First-principles data

GGA-PBEsol gives CuAuBa2 [R3m] a heat of formation of -0.35 eV/atom.

optB88-vdW predicts that SnInAu4Sb2 [I4/mmm] (remark: doubtful: it includes the strain energy of another functional's geometry) has a heat of formation of -0.03 eV/atom.

r²SCAN predicts that Zr3Ti2C4N [Imm2] has a heat of formation of -1.21 eV/atom.

HSE gives Pd3Pt3Rh [R-3] (remark: doubtful: it includes the strain energy of another functional's geometry) a heat of formation of 0.00 eV/atom.

GGA-PBEsol predicts that Au8Li3 [C2/m] has a heat of formation of -0.35 eV/atom.

optB86b-vdW predicts that Li3BrI2 [Imm2] (remark: doubtful: it includes the strain energy of another functional's geometry) has a heat of formation of -1.59 eV/atom.

HSE06+D3(BJ) predicts that a sheet of WSSe [Pmma] (layer number N = 1) (remark: doubtful: it includes the strain energy of another functional's geometry) has a heat of formation of -0.66 eV/atom.

SCAN gives Cu2BaGeSe4 [P3121] (remark: doubtful: it includes the strain energy of another functional's geometry) a heat of formation of -0.81 eV/atom.